vdW-DF2 run on Ta₂SnSe₄ (No. 44), (100)-oriented surface, 5.1 Å slab finished: calculated Eg = 0.00 eV
DFT-r2SCAN run on Ag₂Al (No. 129) finished: lattice parameter a = 2.883 angstrom, c = 12.14 angstrom